Computed values

formula; space group; method; result; measured
Zr4TaC4; I4/m; DFT-r2SCAN; "Ta NQCC (absolute value) 4105 MHz; position of the highest-frequency peak in the tantalum NQR spectrum 880 MHz; carbon electric field gradient (Vzz) -1.00 ×10²¹ V/m²; EFG asymmetry (C) 0.41"; -
ordered Ta0.5Nb0.5GeAs; P4mm; DFT-r2SCAN; bulk modulus 153 GPa; -
C14H17BrCl2N2S; P-1; r2SCAN+rVV10; "⟨V_Bader⟩(C) 9.3 Å^3; ⟨V_Bader⟩(H) 6.0 Å^3; ⟨V_Bader⟩(N) 15.0 Å^3; ⟨V_Bader⟩(S) 24.7 Å^3; ⟨V_Bader⟩(Br) 44.5 Å^3; ⟨V_Bader⟩(Cl) 29.7 Å^3"; -
GeTe; Pmmn; r2SCAN+rVV10 shifted to the HSE06 gap; "refractive index n along [100] at λ = 589 nm 4.72; refractive index nb at 589 nm 2.60; index of refraction for c-polarized light (589 nm) 5.73"; GeTe (distorted rock-salt, R3m): refractive index 6 (electronic part, low-frequency (long-wavelength) limit)
ErYCu2O4; P-3m1; DFT-r2SCAN; "⟨V_Bader⟩(Er) 13.0 Å^3; ⟨V_Bader⟩(Y) 12.6 Å^3; ⟨V_Bader⟩(Cu) 19.0 Å^3; ⟨V_Bader⟩(O) 14.2 Å^3"; -
ZrCoIrGa; F-43m; DFT-r2SCAN; cell volume per atom 15.1 Å^3/atom; -
La6MgZn5; Immm; DFT-r2SCAN; net spin moment 0.00 μ_B/atom; -
BaCrS3; Pnma; DFT-r2SCAN; cell volume per atom 22.1 Å^3/atom; -
Mg2In3Sn; Fmmm; DFT-r2SCAN; "Re(ε) at 633 nm -34; imaginary part of the dielectric constant at a wavelength of 633 nm 16"; -
Ag2HgF6; P-1; r2SCAN+rVV10; "electron effective mass m* along a direction tilted 13° from the reciprocal axis a* 1.5 m₀; electron effective mass along [001] 5.1 m₀"; -
Ba2ScMg3Sn4; P-4m2; DFT-r2SCAN; "average net Bader charge per Ba atom 1.24 e; average net Bader charge per Sc atom 1.43 e; average net Bader charge per Mg atom 1.43 e; average net Bader charge per Sn atom -2.05 e"; -
CuIrF6; P-1; DFT-r2SCAN; "pressure coefficient of the band gap dE_g/dP -48.2 meV/GPa; calculated change in band gap per unit volumetric strain 1.81 eV; calculated logarithmic volume derivative of the minimum direct bandgap 1.22 eV; d ln M/d ln V 0.00; bulk modulus of elasticity 37.6 GPa"; -
FeGa2Al6; P-62m; DFT-r2SCAN; highest spin moment in any atom-centred sphere 0.93 μB; -
LaYAgAu; Amm2; DFT-r2SCAN; "ε2^inter(0.5 eV) 94; ε2^inter(0.75 eV) 53; ε2^inter(1 eV) 34; ε2^inter(1.25 eV) 28; ε2^inter(1.5 eV) 21; ε2^inter(2 eV) 11"; -
BaSr2Ga2Ge2; Immm; DFT-r2SCAN; "average net Bader charge per Ba atom 1.17 e; average net Bader charge per Sr atom 1.34 e; average net Bader charge per Ga atom -0.47 e; average net Bader charge per Ge atom -1.45 e"; -
Sr3Pd4Sb4; Pmmm; r2SCAN+rVV10; "reflectivity (450 nm) 39 %; reflectivity (550 nm) 37 %; reflectivity (633 nm) 38 %; reflectivity (650 nm) 38 %"; -
FeBPO4(OH)2; P3221; r2SCAN+U; "number of 3p electrons per phosphorus atom in filled states 1.1; centre of gravity of the occupied P 3p states with respect to the top of the valence band -7.32 eV; number of 2p electrons per oxygen atom in filled states 5.0; centre of gravity of the occupied O 2p states with respect to the top of the valence band -5.17 eV"; -
YAg5Cl8; I-4; DFT-r2SCAN; cell volume per atom 22.1 Å^3/atom; -
CoPd8; I4/mmm; DFT-r2SCAN; "⟨V_Bader⟩(Co) 10.9 Å^3; ⟨V_Bader⟩(Pd) 15.1 Å^3"; -
C22H32MnN12O10; P-1; DFT-HSE06; calculated lowest direct bandgap 3.20 eV; -
La3SbN; P63/mmc; r2SCAN+rVV10; "colour parameter L* 60; color coordinate a* 7; CIELAB b* -5; metric chroma C*ab 8"; -
C17H15BrOS; P21; r2SCAN+rVV10; cell volume per atom 10.0 Å^3/atom; -
BaCoGe2; Cmcm; DFT-r2SCAN; formation energy -0.31 eV per atom; -
EuBr2·H2O; Pnma; DFT-r2SCAN; cell volume per atom 18.6 Å^3/atom; -
YAgSeS; R-3m; DFT-r2SCAN; bulk modulus 67 GPa; -
La2CoGaBi; P4/mmm; r2SCAN+rVV10; "ε2^inter(3 eV) 18; ε2^inter(5 eV) 8.0"; -
SrPtAgAl5; Imm2; DFT-r2SCAN; "ε2^inter(3 eV) 15; ε2^inter(5 eV) 4.8"; -
TiNi2Zn; P4/mmm; DFT-r2SCAN; "reflectivity (450 nm) 47 %; reflectivity (550 nm) 48 %; reflectivity (633 nm) 48 %; reflectivity (650 nm) 49 %"; -
Sc2SnTe; I41/amd; DFT-HSE06; calculated energy gap 0.00 eV; -
La2CoHfO6; P21/c; r2SCAN+U; "number of 5d electrons per lanthanum atom in filled states 1.2; centre of gravity of the occupied La 5d states with respect to the top of the valence band -3.11 eV; number of 4f electrons per lanthanum atom in filled states 0.2; centre of gravity of the occupied La 4f states with respect to the top of the valence band -2.16 eV; number of 3d electrons per cobalt atom in filled states 7.2; centre of gravity of the occupied Co 3d states with respect to the top of the valence band -2.43 eV"; -
Ti2NbPd; P4/mmm; DFT-r2SCAN; "number of 3d electrons per titanium atom in filled states 2.8; occupied Ti 3d band centre relative to EF -1.45 eV; number of 4d electrons per niobium atom in filled states 4.6; occupied Nb 4d band centre relative to EF -1.41 eV; number of 4d electrons per palladium atom in filled states 9.1; occupied Pd 4d band centre relative to EF -3.98 eV"; -
Li3Ca2PaS6; C2/m; DFT-r2SCAN; splitting of the top two valence bands 0.08 eV; -